First-principles data

Sc<sub>2</sub>HfRh<sub>5</sub>B<sub>2</sub> (P4/mbm, tetragonal) / r2SCAN meta-GGA / ε″ (interband, 3 eV): 14 / ε″ (interband, 5 eV): 14
PdCu<sub>9</sub>Au<sub>2</sub> (P4/mmm, tetragonal) / r2SCAN meta-GGA / optical absorption per unit volume of a small spherical particle in water between 400 and 700 nm: 24 μm²/μm³ / optical absorption per unit volume of a small spherical particle in water between 700 and 1350 nm: 2.8 μm²/μm³
LaCu<sub>2</sub>In<sub>2</sub> (I4/mmm, tetragonal) / r2SCAN meta-GGA / unscreened Drude plasma frequency ħω_p: 5.29 eV / smallest principal value of unscreened ħω_p: 4.35 eV / energy of the lowest-lying plasmon: 12.06 eV / Q<sub>LSP</sub> (−ε′/ε″) at 633 nm: 0.32 / solar absorptance of an opaque sample: 39 % / visible transmittance T<sub>vis</sub> at a film thickness of 10 nm: 34 %
Sc<sub>4</sub>Ti<sub>2</sub>Ga<sub>3</sub>N<sub>3</sub> (C2/c, monoclinic) / r2SCAN meta-GGA / unscreened plasma frequency: 3.26 eV / rms band velocity at the Fermi level: 3.49 ×10⁵ m/s / resistivity–mean free path product (ρλ): 18.2 ×10⁻¹⁶ Ω m² / minimum plasma frequency: 1.32 eV / maximum plasma energy ħω_p: 3.90 eV / product of bulk resistivity and mean free path (ρ<sub>0λ</sub>) along the optimal axis: 12.9 ×10⁻¹⁶ Ω m²
SrRhF<sub>6</sub> (R-3, rhombohedral) / HSE06 hybrid DFT / largest magnitude of the magnetisation integrated over one Rh-centred atomic sphere: 0.63 μ_B
AcI2F (R3m) / r2SCAN+rVV10 / electron band mass: 0.78 m0
SrCuAlSi<sub>2</sub> (I-4m2, tetragonal) / r2SCAN meta-GGA / unscreened plasma frequency: 3.41 eV / rms band velocity at the Fermi level: 6.89 ×10⁵ m/s / resistivity–mean free path product (ρλ): 30.8 ×10⁻¹⁶ Ω m² / minimum plasma frequency: 2.89 eV / maximum plasma energy ħω_p: 3.64 eV / product of bulk resistivity and mean free path (ρ<sub>0λ</sub>) along the optimal axis: 28.3 ×10⁻¹⁶ Ω m²
Rb<sub>2</sub>PbI<sub>2</sub>F<sub>2</sub> (I4/mmm, tetragonal) / r2SCAN+rVV10 / energy above hull (E<sub>hull</sub>): 48 meV/atom / cohesive energy E<sub>c</sub>: 3.39 eV per atom / D<sub>calc</sub>: 5.11 g/cm3 / energy of formation including the spin-orbit interaction: -1.990 eV per atom